{"formula": "Ni2Pt3Mn3", "sg": "P4mm", "case": "on the lattice of Mn3Co3Ni2", "xc": "PBEsol", "mean nearest-neighbor separation [Å]": 2.348, "average nearest-neighbor distance at the 12-coordinate Pt site [Å]": 2.518}
{"formula": "Ni3ZrGeSi3", "sg": "Pm", "case": "on the lattice of TiNi3GeSi3", "xc": "PBEsol", "mean nearest-neighbor separation [Å]": 2.332, "average nearest-neighbor distance at the 12-coordinate Zr site [Å]": 2.793}